Simulation summary

| compound | space group | case | functional | remark | substitution energy E_sub [eV] |
|---|---|---|---|---|---|
| V4Ta3HfC8 | Pm | Nb_V defect (site 2 of 4), 1/8 substitution | PBEsol | doubtful: two programs disagree under PBEsol | -0.2 |
| ZnTe | P6422 | As substituting for Zn, 1 in 12 | SevenNet-0 (machine-learned potential) | - | 0.8 |